{"formula": "IrNi2PdSi8Ta4", "sg": "Cm, #8", "xc": "r2SCAN", "mean separation ⟨d⟩ between palladium and its 6 closest neighbors [Å]": 2.493, "mean separation ⟨d⟩ between iridium and its 6 closest neighbors [Å]": 2.470}